First-principles data

Crystal  System  Method  Remark  Fermi level position above the GaN VBM where the stable charge state changes between +3 and 0 [eV]
V_Ga near the SiO₂/GaN interface on the polar faces of GaN  depth 6.0 Å in GaN, interface 1 = Ga-polar (0001) GaN meeting SiO₂, 4 N nearest neighbours  r²SCAN  one site in one model; the defect moves or rebonds away from this site; not converged with the cell's size; an unsure charge correction; the same calculation in HSE06 missed its lab check  0.35